Simulation summary

compound  symmetry  method  formation energy [eV/atom]
O8Ta2Zn3  C2/c, No. 15  PBEsol  -2.24
TlYS2  R-3m  r2SCAN  -1.74
Cs3NdO8P2  P21/m, No. 11  HSEsol  -2.71
LaMo5O8  P21/c, No. 14  r2SCAN  -2.24
Ga2S2Se2Sr  Cccm, No. 66  r2SCAN+rVV10  -1.29
Li3O8P2V  C2/m, No. 12  r2SCAN+U  -2.61
As2Ba2CuO8  C2/m, No. 12  r2SCAN+U  -2.14
BiCl6Er  Amm2, No. 38  r2SCAN+rVV10  -1.96